First-principles data

G₀W₀@r²SCAN, with spin-orbit coupling where it matters, averaged at 300 K, over all directions run on ilmenite CdSnO3 finished: direction-averaged hole mass from G0W0 = 3.28 m_0
G₀W₀@r²SCAN, with spin-orbit coupling where it matters, averaged at 300 K, over all directions run on tetragonal Ag3InGa2Se6 (space group No. 82) finished: direction-averaged hole mass from G0W0 = 0.59 m_0
G₀W₀@r²SCAN, with spin-orbit coupling where it matters, averaged at 300 K, over all directions run on LaLuO3 (space group Pnma) finished: direction-averaged hole mass from G0W0 = 1.47 m_0
G₀W₀@r²SCAN, with spin-orbit coupling where it matters, averaged at 300 K, over all directions run on tetragonal BaTe3 (space group No. 113) finished: direction-averaged hole mass from G0W0 = 1.806 m_0
G₀W₀@r²SCAN, with spin-orbit coupling where it matters, averaged at 300 K, over all directions run on tetragonal Al2GeSe (space group No. 122) finished: direction-averaged hole mass from G0W0 = 0.707 m_0
G₀W₀@r²SCAN, with spin-orbit coupling where it matters, averaged at 300 K, over all directions run on monoclinic ordered AgGaSe0.5S1.5 (space group No. 5) finished: direction-averaged hole mass from G0W0 = 0.787 m_0
G₀W₀@r²SCAN, with spin-orbit coupling where it matters, averaged at 300 K, over all directions run on trigonal BaMgO2 (space group No. 152) finished: direction-averaged hole mass from G0W0 = 7.50 m_0
G₀W₀@r²SCAN, with spin-orbit coupling where it matters, averaged at 300 K, over all directions run on zinc-blende AlAs (space group F-43m) finished: direction-averaged hole mass from G0W0 = 0.583 m_0
G₀W₀@r²SCAN, with spin-orbit coupling where it matters, averaged at 300 K, over all directions run on pyrochlore Y2Hf2O7 (space group No. 227) finished: direction-averaged hole mass from G0W0 = 1.22 m_0
G₀W₀@r²SCAN, with spin-orbit coupling where it matters, averaged at 300 K, over all directions run on monoclinic Ca4BiI5 (space group No. 12) finished: direction-averaged hole mass from G0W0 = 0.669 m_0
G₀W₀@r²SCAN, with spin-orbit coupling where it matters, averaged at 300 K, over all directions run on Ga3BN4 (space group Cm), start: r²SCAN, carriers: holes finished: direction-averaged hole mass from G0W0 = 0.79 m_0
G₀W₀@r²SCAN, with spin-orbit coupling where it matters, averaged at 300 K, over all directions run on tetragonal ordered LiSn0.5Si0.5S2 (space group No. 121) finished: direction-averaged hole mass from G0W0 = 0.626 m_0
G₀W₀@r²SCAN, with spin-orbit coupling where it matters, averaged at 300 K, over all directions run on monoclinic Cd3Te2Se (space group No. 9) finished: direction-averaged hole mass from G0W0 = 0.536 m_0
G₀W₀@r²SCAN, with spin-orbit coupling where it matters, averaged at 300 K, over all directions run on monoclinic Ba2MgO3 (space group No. 15) finished: direction-averaged hole mass from G0W0 = 3.37 m_0
G₀W₀@r²SCAN, with spin-orbit coupling where it matters, averaged at 300 K, over all directions run on trigonal CaZn2P2 (space group No. 164) finished: direction-averaged hole mass from G0W0 = 0.452 m_0
G₀W₀@r²SCAN, with spin-orbit coupling where it matters, averaged at 300 K, over all directions run on monoclinic ordered In0.75Ga0.25N (space group No. 8) finished: direction-averaged hole mass from G0W0 = 1.05 m_0
G₀W₀@r²SCAN, with spin-orbit coupling where it matters, averaged at 300 K, over all directions run on tetragonal Ga4GeSb2Te (space group No. 82), start: r²SCAN, carriers: holes finished: direction-averaged hole mass from G0W0 = 0.294 m_0
G₀W₀@r²SCAN, with spin-orbit coupling where it matters, averaged at 300 K, over all directions run on orthorhombic Na2AuAs (space group No. 63), start: r²SCAN, carriers: holes finished: direction-averaged hole mass from G0W0 = 0.33 m_0
G₀W₀@r²SCAN, with spin-orbit coupling where it matters, averaged at 300 K, over all directions run on cubic ordered In0.875Al0.125As (space group No. 216) finished: direction-averaged hole mass from G0W0 = 0.484 m_0
G₀W₀@r²SCAN, with spin-orbit coupling where it matters, averaged at 300 K, over all directions run on orthorhombic SrCaSn (space group No. 62) finished: direction-averaged hole mass from G0W0 = 0.483 m_0
G₀W₀@r²SCAN, with spin-orbit coupling where it matters, averaged at 300 K, over all directions run on MgZn3O4 (space group Cm) finished: direction-averaged hole mass from G0W0 = 1.89 m_0
G₀W₀@r²SCAN, with spin-orbit coupling where it matters, averaged at 300 K, over all directions run on tetragonal ZnAl2GeN4 (space group No. 121) finished: direction-averaged hole mass from G0W0 = 1.14 m_0
G₀W₀@r²SCAN, with spin-orbit coupling where it matters, averaged at 300 K, over all directions run on KInTe2 (space group I4/mcm) finished: direction-averaged hole mass from G0W0 = 1.041 m_0
G₀W₀@r²SCAN, with spin-orbit coupling where it matters, averaged at 300 K, over all directions run on SrMg2P2 (space group P-3m1) finished: direction-averaged hole mass from G0W0 = 0.842 m_0